DFT results

Within PBEsol on HSE06 geometries, a substitutional titanium impurity at the aluminum site complexed with a substitutional yttrium impurity at the aluminum site in wurtzite aluminum nitride (charge -1, spin 1, about Cs symmetry, nucleus: Al with 4 N at 1.84 to 1.90 Å, 3.15 Å from the atom with the most spin, mean of 2 alike) is found to have an aluminum-27 nuclear quadrupole coupling eQV_zz/h of -3.34 MHz and a site spin magnetisation (Voronoi-cell integration) of 0.011 electrons.